Calculated properties

Crystal, Symmetry, Case, Functional, Remark, Change in rigid work of separation per Si atom relative to the pure crystal [eV], "Peak cohesive stress in unrelaxed cleavage, approximated by the stress at r2SCAN's peak-stress opening [GPa]", "Relative change in peak traction compared with the pure crystal, estimated at the r2SCAN peak opening [%]"
Cu, Fm-3m, "cleavage through a sheet of Si on Cu sites in the (100) plane, 3.92 Si per nm² or 1 per 4 primitive cells of the plane, neutral cell, cut between atomic planes 1.79 Å apart", RPBE on rescaled r2SCAN geometries, not checked against measurements, -0.12, 18.1, -0.9